compound & space group & system & theory & remark & result \\
\hline
Ba2SrNAs & P4/mmm & - & optPBE-vdW & without LO-TO splitting & highest-frequency Γ mode without LO–TO splitting 166 cm⁻¹ \\
HfZr2S3Se3 & P3m1, #156 & - & MN12-SX & - & theoretical direct band gap 2.189 eV \\
BeZnB & F-43m, #216 & - & vdW-DF2 & - & average DOS within approximately ±0.2 eV of the Fermi level 0.292 states/eV per atom; Fermi-surface average of vF 9.343 10⁵ m/s; VRH shear modulus G 68.97 GPa; Young's modulus (Voigt–Reuss–Hill average) 173.0 GPa; stiffness matrix element C11 223.1 GPa; stiffness matrix element C12 64.61 GPa \\
Ba2Ga2O5 & C2/m, #12 & - & PBEsol & - & lowest ω_opt(Γ) (< 0 if imaginary) 73.19 cm⁻¹; ε∞ (isotropic average) 4.240; direction-averaged n(0) 2.059 \\
ordered CsSbS0.5TeSe0.5 & P1, #1 & at the lattice parameters of Rb2Sb2STe2Se & HSE06 & - & theoretical Eg 1.91 eV \\
Cs2KNaOAt2 & Immm, #71 & - & HSE06 & - & E_form -1.43 eV atom⁻¹ \\
AgAlSiTe4 & I-4, #82 & - & r²SCAN+D4 & - & total (electronic + ionic) dielectric constant 10.3 \\
SrRhGa & P4/nmm & +1.5% biaxial strain in the (001) plane & MACE-MPA-0 (machine-learned potential) & without LO-TO splitting & highest-frequency Γ mode without LO–TO splitting 203 cm⁻¹ \\